Simulation summary

compound & system & functional & remark & result \\
\hline
Pd_Ta in ε-TaN(101̄1) (N termination, site depth 0.6 Å) & - & BEEF-vdW on rescaled rev-vdW-DF2 geometries & the same calculation in rev-vdW-DF2 missed its lab check on pure metals & substitution energy E_sub (Pd on the Ta site, elemental solid reference states) 1.39 eV \\
S in place of one Si atom 4.6 Å below the Si/Ti-terminated C54-TiSi2(131) surface & axes a < b < c & BEEF-vdW on rescaled rev-vdW-DF2 geometries & the same calculation in rev-vdW-DF2 missed its lab check on pure metals & incorporation energy of S in place of Si (vs. gaseous H₂S less H₂ for S, crystalline Si for the removed atom) -0.03 eV \\
As in place of one Ni atom 5.2 Å below the ferromagnetic Ni(100) surface & - & rev-vdW-DF2 & this method missed its lab check on pure metals & As_Ni defect formation energy with chemical potentials from gas-phase AsH₃ minus 3/2 H₂ for As and the ferromagnetic elemental solid for Ni -1.34 eV \\
Pd in place of one Ni atom 3.3 Å below the Ni/Si-terminated NiSi(010) surface & axes b < a < c & BEEF-vdW on rescaled rev-vdW-DF2 geometries & the same calculation in rev-vdW-DF2 missed its lab check on pure metals & substitution energy of Pd for Ni relative to solid Pd and ferromagnetic bulk Ni 0.32 eV; E_segr from a like site at 5.0 Å depth to this site (negative if exothermic) -0.01 eV \\